Calculated properties

monoclinic HfO2 in P21/c, Ir on Hf's site, net spin 0 μB at charge +1 and 1 μB at charge 0 by DD-r²SCAN (remark: the spin is unsure; a lower electronic state was found; the host also self-traps holes; such barriers missed their lab check, and real ones can be far lower) => classical capture barrier from the configuration-coordinate curves (hole capture at charge 0) 0.09 eV, Marcus capture barrier (hole capture at charge 0) 0.03 eV